DFT results

With DFT (r2SCAN), we obtain for orthorhombic CdMg$_2$O$_4$Zn [Amm2, No. 38] a lowest zone-centre optic mode frequency (negative when imaginary) of 73.38 cm-1, a κ$_l$,avg (300 K) of 18.50 W/mK and a lattice thermal conductivity (κ$_{xx}$ + κ$_{yy}$ + κ$_{zz}$)/3 at 300 K with one isotope per element of 19.48 W/mK.